First-principles data

ZnInGaO4 (space group R3m), substitutional P impurity at the Ga site (P_Ga), single-mode RTA at T = 300 K, ordered approximant, net defect charge +2 e, 1×10²⁶ defects/m³, e-ph scattering omitted | r²SCAN + T-matrix and Boltzmann transport (remark: this method missed its lab check on dopants that give free carriers; the defect's scattering is probably a little low; the real, disordered material conducts heat much less well) | MFP below which phonons contribute 50% of the lattice thermal conductivity 190 nm